Calculated properties

Task: estimate the r²SCAN+U result for the (001) facet of BaCr2(P2O7)2 in P-1 (outermost layer O, subsurface PO, from the bulk band edges).
Answer: E_vac − E_CBM 5.54 eV

Q: What does DFT (r2SCAN) give for the gadolinium ruthenium oxide Gd2RuO6 in C2/c?
A: The closest Ru–O contact distance is 1.78 Å and the closest Gd–O contact distance is 2.23 Å.

Q: What does DFT (r2SCAN) give for C on O's site next to interstitial Cu in α-quartz SiO2 in P3221?
A: The pair binding energy (C_O• + Cu_i• → (C_O–Cu_i)••, positive = bound) is 0.80 eV, the pair binding energy (C_O× + Cu_i• → (C_O–Cu_i)•, positive = bound) is 1.17 eV, the pair binding energy (C_O′ + Cu_i• → (C_O–Cu_i)×, positive = bound) is 3.09 eV and the pair binding energy (C_O′′ + Cu_i• → (C_O–Cu_i)′, positive = bound) is 3.40 eV.

Task: estimate the DFT (r2SCAN) result for the (001) surface of Fe14GaGe in Cmmm (ending in Fe2GaGe over 4 Fe).
Answer: vacuum work function 4.49 eV

Q: What does DFT (r2SCAN) give for the (103) facet of lanthanum yttrium tin oxide La2Y2Sn2O in I4/mmm (outermost layer Sn, subsurface La)?
A: The vacuum work function is 3.78 eV.

Task: estimate the r²SCAN with HSE06 band edges result for La2Zn2O5 in Pnma.
Answer: p-type doping limit above the VBM 0.04 eV and n-type pinning energy below the conduction band minimum 1.10 eV

Task: estimate the hybrid DFT (HSE06) result for Y3TeI7 in P3m1.
Answer: calculated monolayer bandgap Eg 3.27 eV

Task: estimate the r²SCAN with HSE06 band edges result for a fluorine dopant on a sulfur site in gallium sulfide Ga2S3 in Imm2 (Wyckoff position 2a (0, 0, 0.24)).
Answer: (0/+) defect level above the top of the valence band 1.58 eV, (0/+) defect level below the bottom of the conduction band 1.00 eV, (−/0) defect level above the top of the valence band 1.58 eV, (−/0) defect level below the bottom of the conduction band 1.00 eV, (3−/−) defect level above the top of the valence band 2.51 eV and (3−/−) defect level below the bottom of the conduction band 0.08 eV

Q: What does r²SCAN with HSE06 band edges give for a nitrogen dopant on a sulfur site in Sr2P2S6 in P21/c (Wyckoff 4e, fractional coordinates (0.09, 0.2, 0.94), defect formation energy minimized over allowed chemical potentials)?
A: The defect formation energy at mid-gap is 1.65 eV.

Q: What does DFT (r2SCAN) give for the (011) facet of barium phosphide BaP10 in Cmc21 (outermost layer 2 P, subsurface 2 P and Ba and, on the other side, outermost layer 2 P, subsurface P)?
A: The average surface energy is 0.42 J m⁻² and the mean direction-averaged surface stress (tensile positive) is 0.2 N/m.

Q: What does r²SCAN+rVV10 with HSE06 band edges give for the bismuth self-interstitial in CaMg2Bi2 intermetallic in P-3m1 (remark: further charges may be stable)?
A: The unpaired-spin count for q = +3 is 0.00, the unpaired-spin count for q = +2 is 1, the unpaired-spin count for q = +1 is 0.00 and the unpaired-spin count for q = -1 is 0.00.

Q: What does DFT (r2SCAN) give for the (0001) facet of chromium nitride Cr2N in P-31m (outermost layer half a layer of N, subsurface Cr)?
A: The surface relaxation Δz of the outer N atoms (relative to the slab center, outward positive) is -0.23 Å.

Q: What does hybrid DFT (HSE06) give for the (001) facet of ordered Mg0.5Cd0.5Te0.25Se0.75 in C2 (outermost layer half a layer of Cd, subsurface Te, from the bulk band edges)?
A: The E_vac − E_VBM is 6.31 eV.

Task: estimate the DFT (r2SCAN) result for the (110) facet of pyroxene CaZnGe2O6 (outermost layer O, subsurface ZnO).
Answer: surface relaxation Δz of the outer O atoms (relative to the slab center, outward positive) 0.03 Å

Q: What does r²SCAN with HSE06 band edges give for a nitrogen dopant on an oxygen site in SrTe3O8 in P42/m (4j site at (0.32, 0.95, 0), most favorable growth conditions for the defect) (remark: further charges may be stable)?
A: The defect formation energy at mid-gap is 3.71 eV.

Task: estimate the DFT (r2SCAN) result for the (010) facet of monoclinic CoAs2 (outermost layer As, subsurface Co).
Answer: calculated surface band gap 0.24 eV

Task: estimate the r²SCAN+rVV10 with HSE06 band edges result for a silver-site vacancy in silver phosphide AgP15 in P-1 (in the growth limit that most favours this defect).
Answer: formation energy at the VBM for charge state 0 1.15 eV and formation energy at the VBM for charge state -1 1.27 eV

Task: estimate the DFT (r2SCAN) result for a randomly substituted solid solution of HfSiGe in Cmcm.
Answer: mixing energy 12.8 meV/atom, interaction parameter Ω 0.077 eV per shared site, density 9.09 g cm⁻³ and relative excess volume V^E/V_Vegard 0.1 %

Task: estimate the r²SCAN with HSE06 band edges result for sulfur on the aluminum site in calcium aluminum sulfide CaAl4S7 in Pmn21 (Wyckoff position 4b at (0.12, 0.65, 0.22), most favourable chemical potential limit for the defect) (remark: further charges may be stable).
Answer: defect formation energy at mid-gap 1.47 eV

Task: estimate the hybrid DFT (HSE06) result for the (101) facet of C6H15NO8 in P21 (outermost layer H (out of 3 H), subsurface HO, H, O, 2 H (out of 3 H) and N, from the bulk band edges).
Answer: E_vac − E_VBM 7.81 eV

Task: estimate the DFT (r2SCAN) result for the (110) facet of titanium silicide Ti2Si in I4/mcm (outermost layer 2 Ti, subsurface Ti).
Answer: vacuum work function 3.66 eV

Task: estimate the r²SCAN with HSE06 band edges result for a boron dopant on a carbon site in 27R-SiC (Wyckoff position 3a (0, 0, 0.03)).
Answer: unpaired-spin count for q = +1 0.00, unpaired-spin count for q = 0 1 and unpaired-spin count for q = -1 0.00

Task: estimate the hybrid DFT (HSE06) result for vacancy-mediated oxygen self-diffusion in monoclinic HfO2 (+2 charge state) (remark: not checked against measurements).
Answer: migration barrier for the third-shortest hop (2.65 Å) 0.87 eV

Task: estimate the r²SCAN+rVV10 result for the (010) surface of GaAl4Sb5 in Imm2 (ending in GaSb over AlSb, from the bulk band edges).
Answer: E_vac − E_CBM 3.68 eV

Task: estimate the DFT (r2SCAN) result for a dilute Sn dopant in fcc Cu (remark: it replaces Cu).
Answer: dissolution energy from the elemental solute 0.61 eV, ΔH_sol at saturation 0.61 eV, ΔV 10.3 Å³ per solute atom and binding energy Eb of the most strongly bound adjacent solute–vacancy pair 0.37 eV

Q: What does DFT (r2SCAN) give for the (010) facet of Fe5Ga3 intermetallic in Cmmm (outermost layer Ga, subsurface 2 Fe)?
A: The vacuum work function is 4.47 eV.

Q: What does DFT (r2SCAN) give for the indium zirconium nitride InZr3N2 in P63/mmc?
A: The formation energy from the elements is -1.44 eV/atom.

Task: estimate the r²SCAN+rVV10 with HSE06 band edges result for a silver dopant on a mercury site in cinnabar (HgS) in P3221.
Answer: (−/0) defect level above the top of the valence band 0.75 eV and (−/0) defect level below the bottom of the conduction band 1.46 eV

Task: estimate the DFT (r2SCAN) result for the (001) surface of Ti3Pt4Bi2Sb2 in I-42m (ending in half a plane of TiBi2 over 2 Pt).
Answer: E_surf 1.46 J m⁻²

Q: What does hybrid DFT (HSE06) give for the (010) facet of Cu3Sn(PO4)4 in Pm (outermost layer 2 O, subsurface Cu2P2O4, from the bulk band edges)?
A: The E_vac − E_CBM is 7.36 eV.

Q: What does r²SCAN+rVV10 give for the copper vanadium fluoride CuV2F12 in P-1?
A: The exfoliation energy per unit area is 15.8 meV/Å², the per-atom exfoliation energy is 23 meV/atom, the single-layer ionisation potential is 8.17 eV and the electron affinity EEA of the free-standing monolayer is 7.04 eV.

Task: estimate the r²SCAN with HSE06 band edges result for interstitial H in PtIn6Ge2O9 in Fm-3m (in the growth that favours it most).
Answer: defect formation energy at mid-gap 1.32 eV